Simulation summary

H_i point defect near the interface of a-La2O3 on a-SiO2 (distance to interface 1 = 5.5 Å, in a-La2O3, local coordination 1 La + 1 O at q = +2, 4 La at q = -1) was studied in hybrid DFT (HSE06) (remark: one site in one model; a metastable level; the glass itself may hold the carrier; includes a wider rearrangement of the stack; the H stays a proton, with its electrons on the stack's own atoms; not converged with the cell's size; its depth differs with its charge; this method missed its lab check), where its (+1/0) charge transition level above the a-La2O3 VBM equals 4.47 eV, its conduction band minimum of amorphous La2O3 minus the (+1/0) charge transition level equals 0.25 eV, its (+1/0) charge transition level above the a-SiO2 VBM equals 6.62 eV and its conduction band minimum of amorphous SiO2 minus the (+1/0) charge transition level equals 0.85 eV.

Within TASK, H_i point defect near the interface of a-La2O3 on a-HfO2 (amorphous La2O3 layer, 1.2 Å away from interface 1, bonded to 1 oxygen when the charge is +1 and to 3 lanthanum when it is -1) (remark: one site in one model; includes a wider rearrangement of the stack; not converged with the cell's size; the same calculation in HSE06 missed its lab check) is found to have a (+1/-1) charge transition level above the a-La2O3 VBM of 2.26 eV.